{"formula": "ordered Mg0.8Cd0.2S", "sg": "I-4m2", "xc": "r2SCANh", "formation energy per atom [eV/atom]": -1.51}
{"formula": "Fe3NiSb4", "sg": "P6_3/mmc", "xc": "r²SCAN", "formation energy per atom [eV/atom]": 0.01}
{"formula": "Cs2KTiF6", "sg": "Immm", "xc": "r2SCAN+U", "formation energy per atom [eV/atom]": -3.38}
{"formula": "TiNb2", "sg": "I4/mmm", "xc": "GGA-PBE", "formation energy per atom [eV/atom]": 0.04}
{"formula": "NaCl-type LuBi", "xc": "r²SCAN", "formation energy per atom [eV/atom]": -0.91}
{"formula": "ZrIr3B2", "sg": "P6/mmm", "xc": "GGA-PBE", "formation energy per atom [eV/atom]": -0.59}
{"formula": "BaLuInBr6", "sg": "P-31c", "xc": "GGA-PBE", "formation energy per atom [eV/atom]": -1.70}
{"formula": "LiMgPdGe", "sg": "F-43m", "xc": "GGA-PBE", "formation energy per atom [eV/atom]": -0.53}